[HSE06 on r²SCAN geometries] amorphous InGaZnO4, Ga atom (bonded to 5 O; 3.01 Å from the defect) at an O vacancy holding one H (charge -1; as H on metal; the missing O was bonded to 1 In and 2 Ga; nearest metals Ga at 1.5 Å, Zn at 1.6 Å, Zn at 2.3 Å, Ga at 2.5 Å and Ga at 3.0 Å) (remark: such values missed their lab check; a learned potential made the glass; metals trap two of the electrons, and in HSE06 such forms are almost never as stable as charge +1): quadrupole coupling C_Q of ⁷¹Ga = 14.4 MHz